DFT results

## [AsO2(C2O4)]³⁻(aq), trigonal pyramidal, singlet, ligand bound by 1 carboxyl O; ligand, in any protonation state: oxalate
ωB97M-V/SMD//B3LYP-D4 with no outer waters results
partial charge on As from IAO population analysis: 1.16 e
intrinsic atomic orbital charge on the oxalate ligand: -1.80 e
mean IAO partial charge per oxo oxygen: -1.18 e